WMoSiGe3 (space group Cm) (-0.5% uniaxial strain along [100]) was studied in MACE-MPA-0 (machine-learned potential), where its atomic volume equals 15.0 A^3/atom.

Within PET-OMAD-S (machine-learned potential), tetragonal CuNb2Sb3 (copper niobium antimonide) (space group P-4m2) is found to have a formation energy from the elements of -0.25 eV atom⁻¹.

Within r²SCAN, rhombohedral Rb2AuBr (rubidium gold bromide) (space group R-3m) is found to have a formation energy from the elements of -1.16 eV atom⁻¹.

Within r²SCAN, hexagonal ditungsten nitride (space group P63/mmc) (+3% biaxial strain in the (10-10) plane) is found to have a lattice parameter c of 10.63 Å, a calculated density of 16.93 g/cc, an average distance from each atom to its closest neighbor of 2.186 Å, a smallest first-neighbour distance of nitrogen of 2.186 Å, a first-shell N bond distance (max.) of 2.215 Å and a relative change in the (10-10) interplanar spacing of -2.928 %. When unstrained W2N (cubic, Fm-3m) is measured, the density is 17.7 g/cm³.

Mo4CuGa (space group I422) (on the lattice of Ta4CuGa) was studied in PBEsol+SOC, where its density of electronic states g(E) within roughly 0.2 eV on either side of the Fermi level equals 0.702 states/eV per atom.

Within PBEsol, ottemannite (tin sesquisulfide) (+1.5% uniaxial strain along [010], other dimensions held) is found to have an energy relative to the unstrained structure of 1.459 meV atom⁻¹ and a σ (uniaxial, tension positive) of 1.332 GPa.

Within r²SCAN, cubic MgHfF6 (magnesium hafnium fluoride) (space group Fm-3m) is found to have a mean clamped-ion dielectric constant of 1.930, a mean long-wavelength refractive index of 1.389 and an optical anisotropy Δn (n_e − n_o) of 0.000.

orthorhombic BaRh2GeAs (space group Fmm2) was studied in PBEsol, where its density of electronic states g(E) within roughly 0.4 eV on either side of the Fermi level equals 0.497 states/eV per atom.